First-principles data

When Fe2Co3 [I4/mmm, tetragonal] is calculated with r²SCAN, the largest atomic moment is 3.03 μB, the magnetisation is 2.34 T, the size of the spin polarisation at Fermi level is 38 % and the lead of parallel spins over the best other order is 137 meV per magnetic atom.